Simulation summary

A random solid solution of V3Si0.75Sn0.25 (Pm-3n, no. 223) was studied in r²SCAN, where its site-averaged size of the atomic-sphere spin moment on vanadium equals 0.10 μ_B.
kyanite (Al2SiO5) was studied in r²SCAN, where its shortest Si–O bond length equals 1.62 angstrom and its shortest Al–O bond length equals 1.82 angstrom.
Within r²SCAN, the (10-10) surface of C14 Re2Nd (terminated by Nd2Re over 2 Re) is found to have a vacuum work function of 2.78 eV.
Within r²SCAN, Ca19In8N7 (Fm-3m) is found to have a shortest Ca–N bond length of 2.34 angstrom and a d_NN(In–In) of 3.10 angstrom.
The (001) surface of KSi2P3 (C2/c, no. 15) (terminated by P over K, from the bulk band edges) was studied in HSE06, where its ionization potential (IP) equals 4.80 eV.
TlNbO3 (thallium niobate) (R-3, no. 148) was studied in r2SCAN+rVV10, where its single-layer electron affinity equals 2.07 eV, its layer thickness between outermost atomic planes equals 5.16 angstrom, its layer strain upon isolation from the bulk equals -1.0 %, its basal spacing of the crystal equals 6.61 angstrom and its closest atomic contact between neighboring layers equals 3.35 angstrom.
The point defect Pm(Au) in AlAuTe2 (Ibam, no. 72) (under the most favorable growth conditions for the defect) was studied in r2SCAN+rVV10 with HSE06 band edges (remark: further charges may be stable), where its formation energy E_f of the defect with charge +2 for a Fermi level at the top of the valence band equals 0.82 eV and its formation energy E_f of the defect with charge +1 for a Fermi level at the top of the valence band equals 1.67 eV.
Within HSE06, the (101) surface of AlGaP2 (I-42d, no. 122) (terminated by half a plane of P over Ga, P and Al, from the bulk band edges) is found to have an E_vac − E_CBM of 3.15 eV.